DFT results

1. 4H-silicon carbide, (H_i + P_Si) complex, 4H host, defect with charge 0 and Cs point-group symmetry: r²SCAN length of the defect's H-P bond 1.587 Å, net spin magnetic moment 0 Bohr magnetons
2. zincblende indium phosphide (F-43m), H_i, C3v-symmetric defect, net charge +1: r²SCAN (remark: further local modes may be missing) bond length r(H–P) at the defect centre (64-site cell, one-point Brillouin-zone sampling) 1.419 Å, net spin magnetic moment 0 Bohr magnetons